Simulation summary

RPBE on r2SCAN geometries run on TaN (P-62m), dissolved Zr, rich limits set by the pure elements or spontaneous vacancies, ignoring other compounds (remark: the same calculation in r2SCAN missed its lab check; may not be converged with the cell's size; this route is in doubt) finished: equilibrium activation energy of diffusion by Ta vacancies, from its most stable site (Ta-rich) = 5.74 eV, equilibrium activation energy of diffusion by Ta vacancies, from its most stable site (N-rich) = 3.78 eV
r2SCAN+rVV10 run on Si(100)-(2×1), with one H on each dimer atom, band of the Hf-N stretch of N bonded to two C and Hf (mixed with the rock of CH3 bonded to N; symmetric N-C stretch of CH3 bonded to N; 2 modes per cell) at the reacting site after the step Si-H* + HfCp(NMe2)3 → Si-Hf(C5H5)(NMe2)2* + HNMe2, 1.2 nm² cell (remark: the product may have lower forms) finished: harmonic wavenumber of the band's lowest mode = 538 cm-1, harmonic wavenumber of the band's highest mode = 545 cm-1
BEEF-vdW on rev-vdW-DF2 geometries run on unpassivated (10-10) face of wurtzite ZnO, ordered monolayer of the thiol C11H24S (R-SH → RS* + H*, R = undecyl, H* on a surface anion), areal density 4.47 nm⁻², 3-molecule supercell (remark: this kind of calculation missed its lab check; such changes were mostly too negative) finished: change in work function on coating (the step in the vacuum level, with no band bending) = -0.71 eV
hybrid DFT (HSE06) run on m-hafnium(IV) oxide, nearest-neighbor Sc_{Hf}–Mg_{Hf} pair, lowest-energy configuration for each charge state (remark: its two charges lie on unlike sites or axes; not checked against measurements) finished: transition level above valence band (0/-1) = 1.01 eV, pressure coefficient of the transition level's height above the valence band (0/-1) = -8 meV/GPa, pressure coefficient of the transition level's depth below the conduction band (0/-1) = 8 meV/GPa
RPBE//rev-vdW-DF2 run on SiHI2* → SiI2* + H* on the Si-terminated Mo5Si3(110) surface (remark: not checked against measurements) finished: reaction energy (each species adsorbed separately) = -0.16 eV
PBEsol ΔSCF on r2SCAN+rVV10 geometries run on am-Al2O3 with a surface OH concentration of 7.2 per nm², O atom (bonded to C and Hf; O-C 1.42 Å, O-Hf 1.94 Å) of intact adsorbed Hf(OtBu)4, 0.45 nm⁻² coverage (remark: not checked against measurements; one small patch, and a learned potential made the glass; the surface is metastable, as it has a lower form; partly dissociated, with a bond stretched by over 18%; a bond of the surface opens) finished: core-level O 1s binding-energy shift (relative to O bonded to C and Hf in gaseous Hf(OtBu)4) = -0.21 eV
PBEsol on rescaled r2SCAN geometries run on hexagonal tantalum diboride (P6/mmm), F_{i}, in 1 bar HF + 1 bar H2, provided no compound precipitates (remark: not checked against measurements; the real crystal is probably full of vacancies, unlike this ideal one) finished: log10 of the solubility in F atoms per host atom (100 °C) = -89.6, log10 of the solubility in F atoms per host atom (400 °C) = -51.9, log10 of the solubility in F atoms per host atom (800 °C) = -34.3
r2SCAN+rVV10 run on SF4 adsorbed at the bare (-111) face of monoclinic ZrO2, molecularly adsorbed at 0.75 per nm² (remark: at best metastable, as a reacted form is lower in r2SCAN+rVV10) finished: shortest bond from adsorbate F to surface Zr = 2.19 Å, largest change in S-F bond length on adsorption = 0.268 Å
DLPNO-CCSD(T)/CBS//B3LYP-D4 plus ωB97M-V/SMD solvation run on Si–N bond scission in SiF3-NHCH3, a molecular model of SiCN, via acidic hydrolysis with H3O⁺ in water, associative attack at 1 molar etchant, with 3 more water molecules included explicitly (remark: this method missed its lab check; probably too high, as the hydronium must stay beside the bond; ωB97M-V's Si-N barriers are far below those from measured etch rates) finished: Gibbs energy barrier at 25 °C (largest rise from the reactants or any minimum reached first, even off the path) = 64.2 kJ/mol, log10 of the Eyring rate per bond in s⁻¹ (25 °C, 1 mol/L of etchant) = 1.5
B2GP-PLYP-D3(BJ)//ωB97X-D3(BJ) run on the gas-phase dissociative ionization e⁻ + AlMe2(hmds) → AlMe2⁺ + hmds + 2 e⁻, hmds: bis(trimethylsilyl)amido (remark: not checked against measurements) finished: thermochemical threshold energy at 0 K = 11.05 eV
DFT (r2SCAN) run on aluminium nitride, nearest-neighbor H_{i}–Ge_{Al} pair, charge 0, Cs symmetry, local vibrational mode: the highest of 3, mainly a stretch of Ge-H finished: harmonic wavenumber = 1732 cm-1, harmonic wavenumber (D in place of the defect's H) = 1245 cm-1
hybrid DFT (HSE06) run on N-on-O substitutional defect near the amorphous Al2O3/amorphous InGaZn4O7 heterointerface, 6.4 Å into the amorphous InGaZn4O7 from interface 1, at a site bonded to 1 Ga + 1 In + 2 Zn, Fermi level at the VBM of amorphous InGaZn4O7, against N2 molecules and O2 molecules (remark: one site in one model; includes a wider rearrangement of the stack; not converged with the cell's size; not checked against measurements) finished: formation energy (charge +4) = -1.26 eV, formation energy (charge +3) = -0.07 eV
DFT (PBEsol) run on S diffusion along the coincidence interface of Cu(111) with O-terminated α-quartz SiO2(0001), matched at 4:1 surface cells, rotated by 0°, SiO2 strained by 2.8% and 2.8% (remark: the same calculation in r2SCAN missed its lab check; an idealized interface) finished: activation energy including any defect formation (along [-101]) = 1.33 eV, activation energy including any defect formation (along [1-21]) = 1.33 eV
r2SCAN+rVV10 run on NH-terminated TiN(111) with NH at every N site of the next layer, reaction N-H* + SiH(NMe2)3 → N-SiH(NMe2)2* + HNMe2 (first ligand exchange), cell cross-section 0.93 nm² parallel to the surface finished: length of the new Si-N bond in the product = 1.71 Å
rev-vdW-DF2 run on Cl adatom on Si-terminated Mo3Si(110) at an Si precoverage of 17.7 nm⁻², 1.35 nm² of surface per periodic cell (remark: the search may have missed a lower arrangement of the layer) finished: net Bader charge on the adsorbate = -0.73 e, work function change on adsorption = 0.31 eV, highest harmonic wavenumber of the adsorbate = 310 cm-1
r2SCAN+rVV10 run on wurtzite ZnO doped with Y (8.33% of cation sites), charge-compensated by cation vacancies (4.17% of cation sites), cell relaxed to zero stress, single Zn42Y4O48 SQS, all units switched together via the layered hexagonal phase (remark: not checked against measurements) finished: switching barrier = 110.6 meV per formula unit, energy of the reversed state relative to the start, with the dopants left in place = 0.3 meV per formula unit
DFT (r2SCAN) run on Ru-site Cu at the coincidence interface of RuAl(110) on O-terminated α-quartz SiO2(0001), most compressed Ru site, solute density 1/1.26 nm⁻², coincidence cell 10:6, twist 0°, ε(SiO2) = 1.1%, -1% (remark: not checked against measurements; an idealized interface, with no sites tried inside the SiO2; the partner has distorted; may not be fully relaxed; the host has moments that may be an artifact; the interface was relaxed in a higher electronic state) finished: segregation energy from a substitutional site in bulk RuAl (negative if bound) = 0.04 eV
LDA on r2SCAN+rVV10 geometries run on a shorted capacitor of polar (Pca21) ZrO2 (001) between Ti-ended TiN(111) electrodes, 8 cation planes thick, rock-salt TiN strained to fit the film, abrupt single-domain model, polarization counted from cubic fluorite, with 1 O added for each outermost cation at its top interface, polarized away from the top interface (remark: not checked against measurements; includes any change in the interface's reconstruction) finished: energy change from the stoichiometric interface (relative to O2 at 0 K, uncorrected) = -5.32 eV per O added
DFT (r2SCAN) run on amorphous oxide of Ga and Zn in the atomic ratio 1:2, Zn atom (bonded to 4 O; 3.30 Å from the defect) at interstitial H (charge -1; as a hydroxyl; nearest metals Zn at 2.3 Å, Zn at 2.4 Å, Zn at 2.4 Å, Zn at 2.7 Å and Ga at 2.9 Å) (remark: such values missed their lab check; a learned potential made the glass; it may ionize in a larger cell; metals trap two of the electrons, and in HSE06 such forms are almost never as stable as charge +1; includes a lasting rearrangement of the glass) finished: quadrupole coupling C_Q of ⁶⁷Zn = 24.1 MHz, field-gradient asymmetry η = 0.60
TASK on r2SCAN geometries run on AlSb (F-43m) with C on 1.56% of the Al sites (2.7×10²⁰ cm⁻³), periodic array of neutral dopants, at the undoped r2SCAN+rVV10 lattice, no spin-orbit coupling (remark: not checked against measurements) finished: shift of the valence band edge on doping (aligned at the host's cores) = 0.009 eV, spectral weight kept by the valence band edge = 99 %, share of the valence band edge on C = 0.3 %, spin splitting of the valence band edge (minority minus majority) = 0.008 eV, shift of the conduction band edge on doping (aligned at the host's cores) = -0.036 eV, spectral weight kept by the conduction band edge = 67 %
LAK on r2SCAN geometries run on amorphous multicomponent oxide with In, Ga and Zn cations in a mole ratio of 3:2:1, In atom (neighbours O at 2.05, 2.11, 2.11, 2.22 and 2.26 Å; nearest metal Ga at 2.91 Å; 2.28 Å from the defect) at an O vacancy (charge +2; the missing O was bonded to 1 In and 2 Ga; nearest metals In at 2.3 Å, Ga at 2.3 Å, Ga at 2.4 Å, In at 2.9 Å and In at 3.4 Å) (remark: such values missed their lab check, which had only other elements; a learned potential made the glass; includes a lasting rearrangement of the glass; the sign means little, as η is near 1) finished: quadrupole coupling C_Q of ¹¹⁵In = -256 MHz, field-gradient asymmetry η = 0.97
LAK ΔSCF on r2SCAN geometries run on Mo(110)/m-HfO2(010)/Mo(110) stack with 5.6 extra O atoms per nm², Hf atom (bonded to 6 O at 2.02 to 2.21 Å and 1 H at 2.15 Å; bonded to the added H; 3.2 Å into the monoclinic HfO2(010) from the electrode's outer plane) at H on O's site (1.8 Å into the monoclinic HfO2(010) from the electrode's outer plane) in a stack (remark: atoms' shifts narrowly missed their lab check; one small model of the interface; a final state screened by an electron from the metal, up to 1 eV under the poorly screened one; the shift's zero is unsure by a few tenths of an eV; the frozen core made Hf's shifts 21% too large in test molecules) finished: core-level Hf 4f binding-energy shift (relative to the mean line 3 to 5.5 Å from the metal in the monoclinic HfO2(010) without the defect) = -0.35 eV
r2SCAN+rVV10 run on clean (111) surface of Ag, reaction N2H4 → NHNH2* + H* (dissociative adsorption), cell cross-section 1.15 nm² parallel to the surface (remark: this method missed its lab check on barriers) finished: activation barrier (from the adsorbed state) = 1.77 eV, transition-state energy (relative to the separated reactants) = 1.07 eV, reverse barrier = 0.44 eV
HSE06 (partly with r2SCAN force constants) + T-matrix and Boltzmann transport run on bixbyite In2O3 (Ia-3), Mo on In's site, C2-symmetric In site, charge +2, 1 unpaired electron, no free-carrier scattering, 1e20 defects/cm³ (remark: the same calculation in r2SCAN missed its lab check on dopants that give free carriers; leaves out scattering by the defect's spin or reorientation) finished: lattice thermal conductivity at 300 K (with only the defect's mass change) = 12.7 W/(m K)
PBEsol + harmonic transition-state theory on rescaled r2SCAN geometries and vibrations run on orthorhombic zirconium disilicide (Cmcm), chlorine interstitial migration, in its stable configuration Cl displaces Si and occupies its site, along [100], where diffusion is fastest (remark: not checked against measurements; one saddle of the network is mostly a move of host atoms, with an assumed prefactor; most of the impurity would be trapped at vacancies, so a measured diffusivity would be lower; reaching this path from the most stable site may cost more) finished: log10 of the diffusivity in m²/s (100 °C) = -23.0, log10 of the diffusivity in m²/s (400 °C) = -15.9, log10 of the diffusivity in m²/s (800 °C) = -12.6, activation energy of diffusion (Arrhenius slope at 400 °C) = 1.18 eV, log10 of the diffusion prefactor D0 in m²/s (400 °C) = -7.0
transition-state theory on r2SCAN+rVV10 run on hydrogenated amorphous silicon carbide (SiC:H) with 42% H (modelled as Si40C44H60), reaction Si-CH3 + HBr → Si-Br + CH4 of one molecule with one Si-CH3 bond, at one 1.89 Å bond picked for a low product, with the attacked Si bonded to 4 C, and the leaving C to 3 H and 1 Si at angles of 104°, 109° and 122° to the bond (remark: not checked against measurements; the glass is a bond-switching model; the highest of 2 saddles; a higher saddle may lie on the way; no tunnelling or back reaction) finished: log10 of the prefactor in s⁻¹ (including the zero-point term, 900 °C) = 12.2
DD-r2SCAN run on HfZrO4 (Pc), C on O's site, on the O site with 2 Hf + 2 Zr neighbours at a mean 2.19 Å, net spin 1 μB at charge -1 and 0 μB at charge -2 (remark: one charge is never the lowest (negative U); the host also self-traps holes; such values missed their lab check) finished: vertical emission energy if radiative (hole capture at charge -2) = 2.34 eV, vertical photoionization energy (hole release from charge -1) = 4.44 eV
ωB97X-D3(BJ) run on gas-phase oxidative addition of CH3CH2I to RuCl2(CO)2 to form Ru(C2H5)Cl2I(CO)2 finished: activation entropy at 298 K and 1 bar (from separated reactants, singlet path) = -193.5 J/(mol K), zero-point contribution to the activation enthalpy (from separated reactants, singlet path) = 2.1 kJ/mol
hybrid DFT (HSE06) run on GaAlSb2 (P-4m2), interstitial C, an ordered alloy, with the pure elements as reservoirs (remark: a lower state may be missing; not checked against measurements) finished: formation energy with Fermi level in mid gap = 4.33 eV, most stable charge with Fermi level in mid gap = 0.00 e, formation energy with Fermi level at valence band top (charge +1) = 4.21 eV, formation energy with Fermi level at valence band top (charge 0) = 4.33 eV, formation energy with Fermi level at valence band top (charge -1) = 5.15 eV, formation energy with Fermi level at valence band top (charge -2) = 6.10 eV
DFT (r2SCAN) run on 3C-SiC (F-43m), S on C's site, charge +1, 1 unpaired electron finished: displacement of S from the lattice site = 0.00 Å
ωB97M-V//r2SCAN+rVV10 run on H-covered Ge(111), reaction GaCl3(g) + H* → GaCl2* + HCl(g) (exchange with a surface group; the two bonds swap partners) at a surface Ge atom, cell cross-section 1.25 nm² parallel to the surface (remark: not checked against measurements) finished: activation barrier (from the adsorbed state) = 1.40 eV, transition-state energy (relative to the separated reactants) = 0.79 eV, reverse barrier (from the adsorbed products) = 1.06 eV
hybrid DFT (HSE06) run on gallium mononitride, nearest-neighbor Zn_{Ga}–As_{N} pair, charge 0, spin 1/2, about Cs symmetry, nucleus: Ga with 3 N at 1.92 to 1.93 Å and 1 As at 2.29 Å, 2.29 Å from the atom with the most spin (remark: the isotropic part lacks core polarization) finished: principal ⁶⁹Ga hyperfine value (smallest in size) = -35.5 MHz, principal ⁶⁹Ga hyperfine value (middle in size) = -45.8 MHz, principal ⁶⁹Ga hyperfine value (largest in size) = -46.0 MHz